Computed values

tetragonal PbSnS₂ (110) surface (space group #123), 8.8 Å thin film | hybrid DFT (HSE06) | calculated band gap: 0.58 eV [measured: bulk PbSnS2 (Pnma): optical gap 1.05 eV]
ZrSnSiGeO8 (space group Pmmm) | rigid-ion Morse (force field) | bulk modulus: 263 GPa
rhombohedral CrCdTe₂ (010) surface (space group #160), 4.5 Å thin film | DFT (PBEsol) | ionization potential: 4.18 eV
orthorhombic Nb₂TaNa₃O₉ (space group #38) | DFT (PBEsol) | volume: 12.3 Å³/atom
wurtzite ZnO (space group P63mc), neutral Zn interstitial, 36-atom cell | DFT (PBEsol) | largest shift of a host atom: 0.214 Å
triclinic Li₄SeSO₈ (space group #2) | DFT (PBE) (remark: doubtful) | hole mass (harmonic mean over directions): 8.486 m_e
monoclinic AlGaAs₂ (space group #8) | DFT (r2SCAN) | volume: 22.8 Å³/atom
monoclinic TiZrMg₄O₈ (space group #12), neutral Va_O (next to 3 Mg and 1 Ti), 28-atom cell, μi = μi(pure element) | DFT (PBEsol) | formation energy: 6.34 eV